Calculated properties

monoclinic PdTl2Rb2O6 [No. 12]; r²SCAN; theoretical VBM–CBM gap 1.9 eV
monoclinic Sn3Nb2Y4C3 [No. 15]; r²SCAN; theoretical VBM–CBM gap 0.0 eV